Formula	System	Theory	Remark	log10 of net reaction events per site per second at 150 °C, disregarding competing reactions	log10 of net reaction events per site per second at 250 °C, disregarding competing reactions	log10 of net reaction events per site per second at 350 °C, disregarding competing reactions	log10 of net reaction events per site per second at 450 °C, disregarding competing reactions
OCH3-functionalized α-cristobalite SiO2(101) (4.9 groups nm⁻²)	reaction BuSH → SBu* + H* (by S-H scission, opening one of the surface's Si-O bonds; BuSH = butanethiol), 1.63 nm² cell, gas at 10 Pa	transition-state theory on r²SCAN+rVV10	this method missed its lab check on sticking probabilities; the product can fall back, so it assumes a further step that takes 1 s; with estimated vibrations	-28.0	-25.5	-23.8	-22.5